## trigonal Ba8Nb7O24 (0001) in P-3m1
PET-MAD, on structures that it relaxed and DFT didn't results
remark: on (0001), C next to Nb, H to O
co-adsorption energy of neighbouring CH4 fragments from a machine-learning interatomic potential at its own optimised geometries: 2.25 eV

## tetragonal CrCoPt2 (111) in P4/mmm
PET-MAD, on structures that it relaxed and DFT didn't results
remark: on (111), C next to Cr, H to Co, Cr and Pt
co-adsorption energy of neighbouring CH4 fragments from a machine-learning interatomic potential at its own optimised geometries: -0.25 eV